Computed values

compound; case; functional; remark; net spin on all the Au atoms [electrons]; net spin on all the N atoms [electrons]; net spin on all the Si atoms [electrons]
Si; pair made of substitutional N and substitutional Au (N_Si–Au_Si), 0 charge state, spin-1, near-C_3v symmetry; DFT-HSE06; the ground state is unsure; 0.39; 0.01; 1.60